Calculated properties

rhombohedral B2GeMgO6 in R-3 | HSE | calculated smallest direct gap: 6.75 eV | bandgap calculated with spin–orbit coupling (SOC): 6.59 eV
AlPSe2S2 in C2 | HSE | calculated smallest direct gap: 3.48 eV | mass density: 2.28 g/cm^3 | formation energy with respect to competing phases: 5 meV atom⁻¹